At the r2SCAN+rVV10 level, the (0001) surface plane of Co2Ni3Cu (P-3m1, No. 164) (film 6.1 angstroms in thickness) (remark: doubtful) shows a degree of spin polarisation around E_F of -81.26 %.
At the HSE06 hybrid DFT level, a neutral titanium vacancy defect (Va_Ti) (site 2 of 3) in HfTi3VN5 (Cm, No. 8) (30 atoms/cell) shows a degree of spin polarisation around E_F of -56.94 % and a maximum local spin moment of 1.753 Bohr magnetons.
At the MS-B86bl level, the (0001) surface plane of EuCd2Sb2 (P-3m1, No. 164) (film 14.9 angstroms in thickness) shows a degree of spin polarisation around E_F of 96.93 % and a maximum local spin moment of 6.637 Bohr magnetons.
At the r2SCAN meta-GGA level, the (001) surface of Rh8Co (I4/mmm) (5.6 Å film) (remark: not the ground state) shows a degree of spin polarisation around E_F of 11.01 % and a maximum local spin moment of 2.210 Bohr magnetons.
According to DFT (PBEsol), the (110) surface plane of MnPd4Al5 (P4/mmm, No. 123) (film 8.5 angstroms in thickness) (remark: doubtful) has a degree of spin polarisation around E_F of -15.92 %.
According to r2SCAN meta-GGA, a neutral vanadium interstitial in Ba3Hf2VO9 (P-3m1, No. 164) (30 atoms/cell) has a degree of spin polarisation around E_F of 97.82 %, a net μ_spin per cell of 7 Bohr magnetons and a maximum local spin moment of 2.178 Bohr magnetons.
At the HSE06 hybrid DFT level, the (001) surface plane of Mg5MnPt6 (Immm, No. 71) (film 6.2 angstroms in thickness) shows a degree of spin polarisation around E_F of 13.09 % and a maximum local spin moment of 4.330 Bohr magnetons.
At the BEEF-vdW level, a neutral copper-on-iron antisite defect (Cu_Fe) in LaFe4Cu3O12 (Im-3, No. 204) (40 atoms/cell) (remark: doubtful: the run may have ended in a false, metastable or unconverged electronic or spin state) shows a degree of spin polarisation around E_F of -21.70 % and a net μ_spin per cell of 19.27 Bohr magnetons.